Computed values

aqueous species Au(C$_3$H$_2$O$_4$)$_2$⁻, square planar, singlet, ligand bound by 4 carboxyl O; ligand, in any protonation state: malonate / ωB97M-V/SMD//B3LYP-D4 with no outer waters / Wiberg bond order from Au to the ligand's carboxyl O: 0.41